Computed values

compound	space group	method	modulus of elasticity in shear [GPa]	tensile modulus [GPa]
LaGa2AlN4	P3_121	r2SCAN	99	249